First-principles data

formula & space group & theory & net magnetic moment [μB per atom] \\
\hline
V₂P₃ & C2/m, No. 12 & r2SCAN meta-GGA & 0.00 \\